DFT results

formula; case; theory; remark; segregation energy from its most stable form, off the lattice sites beside an empty Cu site, in bulk CuAl2 (negative if bound) (most stable site) [eV]
substitutional S on the Cu sublattice at the (211) twin boundary in θ-CuAl2; solute coverage of one atom per 0.74 nm²; DFT (r2SCAN); "not checked against measurements; the solute relaxes over 1 Å off that site"; -0.50